## PRhTi (space group P31m)
HSE results
density of states within about 0.4 eV of the Fermi energy: 0.392 states/eV per atom